Calculated properties

We ran PBEsol on r2SCAN geometries on palladium interstitial in amorphous Ni50Zr50 (relaxed from the largest voids, mean over sites) (remark: the same calculation in r2SCAN missed its lab check; a learned potential made the glass; single hops understate the barrier to diffusion) and found that its barrier of the easiest single hop is 0.94 eV.

We ran r2SCAN meta-GGA on an V atom inserted into amorphous Ta4N (relaxed from the largest voids, mean over sites) (remark: this method missed its lab check; a learned potential made the glass; some hops end in hardly any well; single hops understate the barrier to diffusion) and found that its barrier of the easiest single hop is 1.97 eV and its solution energy at the easiest hop's saddle (against bulk V) is 1.91 eV.

We ran r2SCAN meta-GGA on an extra Re atom in amorphous W4N (relaxed from the largest voids, mean over sites) (remark: this method missed its lab check; a learned potential made the glass; single hops understate the barrier to diffusion) and found that its barrier of the easiest single hop is 1.79 eV and its solution energy at the easiest hop's saddle (against bulk Re) is 3.04 eV.

We ran PBEsol on r2SCAN geometries on sodium interstitial in amorphous Ru50Ti50 (relaxed from the largest voids, mean over sites) (remark: the same calculation in r2SCAN missed its lab check; a learned potential made the glass; single hops understate the barrier to diffusion) and found that its barrier of the easiest single hop is 0.76 eV.